## amorphous In-Ga-Zn oxide (In:Ga:Zn = 1:2:1), O atom (neighbours Ga at 1.82 Å (which has 4 O), Ga at 1.86 Å (4 O), In at 2.18 Å (5 O)), defect-free, quenched sample 5, 1 eV broadening, energy scale calibrated to ZnO's measured peak
LAK with a full core hole on r2SCAN geometries results
remark: not checked against measurements; a learned potential made the glass
O K-edge XANES peak height (absolute cross section, peak 1 of 2): 1.57 Mb
oxygen K-edge photoabsorption cross section at peak 2 of 2: 0.42 Mb

## Ga-Zn-O in the amorphous phase (Ga:Zn at. ratio 2:1), mean spectrum of 8 random O atoms, non-defective cell, melt-quench realization 4, spectrum broadened by 1 eV, photon energies calibrated using the experimental ZnO peak
LAK with a full core hole on r2SCAN geometries results
remark: not checked against measurements; a learned potential made the glass
O K-edge peak absorption cross section (single peak): 1.13 Mb

## In-Zn-O in the amorphous phase (In:Zn at. ratio 5:1), O atom (neighbours In at 2.09 Å (which has 5 O), In at 2.13 Å (5 O), In at 2.20 Å (6 O), In at 2.28 Å (5 O)), non-defective cell, melt-quench realization 2, spectrum broadened by 1 eV, photon energies calibrated using the experimental ZnO peak
LAK with a full core hole on r2SCAN geometries results
remark: not checked against measurements; a learned potential made the glass
O K-edge XANES peak height (absolute cross section, peak 1 of 2): 1.03 Mb
oxygen K-edge photoabsorption cross section at peak 2 of 2: 0.87 Mb

## In-Ga-O in the amorphous phase (In:Ga at. ratio 2:1), O atom (neighbours Ga at 1.95 Å (which has 4 O), In at 2.23 Å (6 O), In at 2.24 Å (5 O), In at 2.35 Å (6 O); 2.42 Å from the defect) at an O vacancy (charge 0; the missing O was bonded to 2 In and 1 Ga; nearest metals In at 1.9 Å, In at 2.1 Å, Ga at 2.2 Å, In at 3.6 Å and In at 3.6 Å), 1 eV line broadening, absolute energy scale set by the measured peak of ZnO
r2SCAN with half a core hole results
remark: not checked against measurements; a learned potential made the glass; it may ionize in a larger cell
O K-edge XANES peak height (absolute cross section, peak 1 of 3): 1.44 Mb
oxygen K-edge photoabsorption cross section at peak 2 of 3: 0.93 Mb
peak absorption cross section σ_peak at the oxygen K edge (3rd peak out of 3): 0.43 Mb